Compound, Space group, Functional, Orientationally averaged effective hole mass (harmonic average) [m0]
MgZn2S2Te, No. 44, GLLB-SC, 0.618